First-principles data

r2SCAN molecular dynamics run on rearranged form of amorphous Al2O3 with OH, then modified (added HF: 0.9 per nm²), recoil ejection of F from the surface, kick along the outward normal to the F atom, which has 1 F-Al bond to the surface and lies 0.72 Å below the highest atom, 1.11 nm² cell at 0 K, one trajectory after a recoil of 8.697 eV (remark: a learned potential made the glass) finished: normal kinetic energy of the F atom at 5.89 fs = 7.34 eV, normal kinetic energy of the F atom at 12.51 fs = 5.48 eV, normal kinetic energy of the F atom at 18.81 fs = 4.20 eV, normal kinetic energy of the F atom at 27.42 fs = 3.04 eV, normal kinetic energy of the F atom at 37.92 fs = 2.26 eV, normal kinetic energy of the F atom at 48.42 fs = 1.85 eV